DFT results

m-HfO2, point defect Pd_i / G₀W₀@r²SCAN + r²SCAN relaxation energies (remark: a lower state may be missing; less sure for a partly filled d or f shell; a charge may not be stable; the host's gap may be too narrow; not converged with the cell's size; not checked against measurements) / (+1/+2) defect level above the top of the valence band: 2.94 eV / (0/+1) defect level above the top of the valence band: 3.21 eV
4H-SiC, point defect B_i, total magnetization (μB): 0 for q = +1, 1 for q = 0, metastable minimum for q = +1 / DD-r²SCAN (remark: one charge is never the lowest (negative U)) / (0/+1) defect level above the top of the valence band: 2.13 eV / (0/+1) defect level below the bottom of the conduction band: 1.37 eV